- amorphous InGaZnO_x (In/Ga/Zn molar ratio 3/1/1), Zn atom (bonded to 4 O; 3.05 Å from the defect) at an O vacancy (charge +2; the missing O was bonded to 3 In; nearest metals In at 2.4 Å, In at 2.5 Å, In at 3.0 Å, Zn at 3.1 Å and In at 3.2 Å): r²SCAN (remark: such values missed their lab check; a learned potential made the glass) nuclear quadrupole coupling constant C_Q of ⁶⁷Zn -27.1 MHz, asymmetry parameter of the nuclear quadrupole interaction 0.72
- amorphous Ga-Zn oxide (Ga:Zn = 1:1), Zn atom (bonded to 5 O; 3.53 Å from the defect) at interstitial H (charge -1; as H on metal; nearest metals Zn at 1.6 Å, Zn at 1.8 Å, Ga at 3.1 Å, Ga at 3.2 Å and Zn at 3.3 Å): HSE06 on r2SCAN geometries (remark: such values missed their lab check; a learned potential made the glass; usually not the lowest form at this charge) nuclear quadrupole coupling constant C_Q of ⁶⁷Zn 17.5 MHz
- amorphous InZnO_x (In/Zn = 2/1), Zn atom (bonded to 5 O; to 4 O without the defect; 3.44 Å from the defect) at an O vacancy holding one H (charge +1; as H on metal; the missing O was bonded to 3 In; nearest metals In at 1.7 Å, In at 2.0 Å, In at 3.3 Å, Zn at 3.5 Å and In at 3.6 Å): r²SCAN (remark: such values missed their lab check; a learned potential made the glass; includes a lasting rearrangement of the glass) nuclear quadrupole coupling constant C_Q of ⁶⁷Zn -16.7 MHz, asymmetry parameter of the nuclear quadrupole interaction 0.65
- amorphous GaZnO_x (Ga/Zn = 2/1), Zn atom (bonded to 4 O at 1.93 to 2.05 Å), quenched structure 6, no defects: HSE06 on r2SCAN geometries (remark: such values missed their lab check; a learned potential made the glass) nuclear quadrupole coupling constant C_Q of ⁶⁷Zn 32.2 MHz
- amorphous Ga-Zn oxide (Ga:Zn = 1:2), Zn atom (bonded to 5 O at 1.94 to 2.19 Å), defect-free, quenched sample 3: HSE06 on r2SCAN geometries (remark: such values missed their lab check; a learned potential made the glass) nuclear quadrupole coupling constant C_Q of ⁶⁷Zn 25.2 MHz
- amorphous GaZnO_x (Ga/Zn = 1/5), Zn atom (bonded to 4 O at 1.92 to 1.98 Å), quenched structure 4, no defects: HSE06 on r2SCAN geometries (remark: such values missed their lab check; a learned potential made the glass) nuclear quadrupole coupling constant C_Q of ⁶⁷Zn -8.7 MHz
- amorphous In-Zn oxide (In:Zn = 5:1), Zn atom (bonded to 4 O; to 5 O without the defect; 3.29 Å from the defect) at interstitial H (charge -1; as H on metal; nearest metals In at 1.8 Å, Zn at 1.9 Å, In at 2.8 Å, Zn at 2.9 Å and In at 2.9 Å): LAK on r2SCAN geometries (remark: such values missed their lab check; a learned potential made the glass; usually not the lowest form at this charge) nuclear quadrupole coupling constant C_Q of ⁶⁷Zn -16.9 MHz
- amorphous InZnO_x (In/Zn = 1/2), Zn atom (bonded to 4 O; 3.77 Å from the defect) at an O vacancy holding two H (charge +2; as one H on metal and a hydroxyl; the missing O was bonded to 2 In and 2 Zn; nearest metals In at 2.1 Å, Zn at 2.1 Å, Zn at 2.4 Å, In at 2.8 Å and Zn at 3.0 Å): r²SCAN (remark: such values missed their lab check; a learned potential made the glass) nuclear quadrupole coupling constant C_Q of ⁶⁷Zn -16.5 MHz, asymmetry parameter of the nuclear quadrupole interaction 0.76
- amorphous InZnO_x (In/Zn = 1/5), Zn atom (bonded to 4 O; 2.59 Å from the defect) at interstitial H (charge -1; as a hydroxyl; nearest metals Zn at 2.4 Å, Zn at 2.4 Å, Zn at 2.6 Å, Zn at 2.8 Å and In at 2.9 Å): r²SCAN (remark: such values missed their lab check; a learned potential made the glass; it may ionize in a larger cell; metals trap two of the electrons, and in HSE06 such forms are almost never as stable as charge +1) nuclear quadrupole coupling constant C_Q of ⁶⁷Zn 24.6 MHz, asymmetry parameter of the nuclear quadrupole interaction 0.53
- amorphous InZnO_x (In/Zn = 1/1), Zn atom (bonded to 4 O; 3.41 Å from the defect) at an O vacancy (charge 0; the missing O was bonded to 1 In and 2 Zn; nearest metals Zn at 1.4 Å, Zn at 1.7 Å, In at 1.9 Å, Zn at 3.4 Å and Zn at 3.5 Å): LAK on r2SCAN geometries (remark: such values missed their lab check; a learned potential made the glass) nuclear quadrupole coupling constant C_Q of ⁶⁷Zn 25.1 MHz
- amorphous In-Ga-Zn oxide (In:Ga:Zn = 4:1:1), Zn atom (bonded to 4 O; 3.67 Å from the defect) at an O vacancy holding one H (charge -1; as H on metal; the missing O was bonded to 3 In; nearest metals In at 2.0 Å, In at 2.1 Å, In at 2.3 Å, In at 3.1 Å and In at 3.3 Å): LAK on r2SCAN geometries (remark: such values missed their lab check; a learned potential made the glass; metals trap two of the electrons, and in HSE06 such forms are almost never as stable as charge +1; includes a lasting rearrangement of the glass) nuclear quadrupole coupling constant C_Q of ⁶⁷Zn 27.3 MHz
- amorphous InGaZnO4, Zn atom (neighbours O at 1.94, 2.00 and 2.00 Å; H at 1.61 Å; nearest metal Ga at 2.81 Å; 1.61 Å from the defect) at an O vacancy with one H 2.2 Å away (charge -1; as H on metal; the missing O was bonded to 1 In, 1 Ga and 1 Zn; the metals nearest to the vacant site are In at 1.6 Å, Ga at 1.7 Å, Zn at 2.5 Å, Zn at 2.7 Å and Ga at 3.7 Å): r²SCAN (remark: such values missed their lab check; a learned potential made the glass; metals trap two of the electrons, and in HSE06 such forms are almost never as stable as charge +1) nuclear quadrupole coupling constant C_Q of ⁶⁷Zn 17.5 MHz, asymmetry parameter of the nuclear quadrupole interaction 0.69
- amorphous InGaZnO_x (In/Ga/Zn molar ratio 5/1/3), Zn atom (bonded to 5 O; to 4 O without the defect; 3.78 Å from the defect) at an O vacancy holding two H (charge 0; as two H on metals; the missing O was bonded to 2 In and 2 Zn; nearest metals In at 2.1 Å, Zn at 2.3 Å, In at 2.4 Å, Zn at 2.6 Å and Zn at 3.7 Å): r²SCAN (remark: such values missed their lab check; a learned potential made the glass) nuclear quadrupole coupling constant C_Q of ⁶⁷Zn -16.9 MHz, asymmetry parameter of the nuclear quadrupole interaction 0.85
- amorphous In-Ga-Zn oxide (In:Ga:Zn = 1:4:1), Zn atom (bonded to 5 O; 3.81 Å from the defect) at an O vacancy holding two H (charge +2; as one H on metal and a hydroxyl; the missing O was bonded to 3 Ga and 1 Zn; nearest metals Ga at 1.8 Å, Ga at 2.0 Å, Ga at 2.4 Å, Zn at 2.7 Å and Ga at 3.5 Å): HSE06 on r2SCAN geometries (remark: such values missed their lab check; a learned potential made the glass; the sign means little, as η is near 1) nuclear quadrupole coupling constant C_Q of ⁶⁷Zn -11.5 MHz
- amorphous InGaZnO_x (In/Ga/Zn molar ratio 2/1/1), Zn atom (bonded to 4 O; 3.10 Å from the defect) at an O vacancy (charge +2; the missing O was bonded to 1 In and 2 Ga; nearest metals Ga at 1.7 Å, Ga at 2.2 Å, In at 2.3 Å, Zn at 3.1 Å and In at 3.3 Å): HSE06 on r2SCAN geometries (remark: such values missed their lab check; a learned potential made the glass; includes a lasting rearrangement of the glass) nuclear quadrupole coupling constant C_Q of ⁶⁷Zn 46.1 MHz
- amorphous InZnO_x (In/Zn = 1/3), Zn atom (bonded to 4 O; 3.79 Å from the defect) (the higher in coupling of 2 such) at an O vacancy with one H 3.4 Å away (charge -1; as H on metal; the missing O was bonded to 4 Zn; the metals nearest to the vacant site are In at 1.8 Å, Zn at 1.9 Å, Zn at 1.9 Å, Zn at 2.7 Å and Zn at 3.1 Å): HSE06 on r2SCAN geometries (remark: such values missed their lab check; a learned potential made the glass; it may ionize in a larger cell; metals trap two of the electrons, and in HSE06 such forms are almost never as stable as charge +1) nuclear quadrupole coupling constant C_Q of ⁶⁷Zn -13.5 MHz